We ran PBEsol on tetragonal Am<sub>2</sub>O<sub>2</sub>BrCl (P4mm, No. 99) (superlattice with a 1 + 1 repeat) and found that its density is 9.614 g/cm³, its mean distance to the nearest neighbour is 2.562 Å, its lattice constant a is 3.931 Å, its lattice constant c is 7.082 Å, its mean distance from Cl to its 13 nearest neighbours is 3.221 Å and its mean distance from Br to its 13 nearest neighbours is 3.282 Å.

When rhombohedral Ir<sub>2</sub>Ta<sub>3</sub>Zr<sub>3</sub> (R32, No. 155) is calculated with HSE06, the calculated band gap is 0.00 eV.

When AgCuAs2S2 (Pmc2_1) (1 + 1 superlattice) is calculated with r2SCAN, the mean distance from Ag to its 4 nearest neighbours is 2.532 Å.

When trigonal Ni<sub>2</sub>TeSe<sub>3</sub>S<sub>3</sub> (P-31m, No. 162) (superlattice with a 2 + 2 repeat) is calculated with PBEsol, the formation energy is -0.16 eV per atom.

We ran r2SCAN on tetragonal YLaN<sub>2</sub> (P4/nmm, No. 129) (superlattice with a 2 + 2 repeat) and found that its density is 6.338 g/cm³, its mean distance to the nearest neighbour is 2.431 Å, its lattice constant a is 3.601 Å, its lattice constant c is 10.34 Å, its mean distance from La to its 6 nearest neighbours is 2.623 Å and its mean distance from Y to its 6 nearest neighbours is 2.497 Å.

When tetragonal GaAlZnV (I-4m2, No. 119) (superlattice with a 1 + 1 repeat) is calculated with PBEsol, the formation energy is -0.16 eV per atom.

We ran HSE06 on orthorhombic AgBaS<sub>2</sub> (Cmcm, No. 63) and found that its calculated band gap is 0.00 eV.

When tetragonal RhCoNb<sub>6</sub> (P-4m2, No. 115) (superlattice with a 2 + 2 repeat) is calculated with PBEsol, the density of states within about 0.4 eV of the Fermi level is 0.964 states/eV per atom.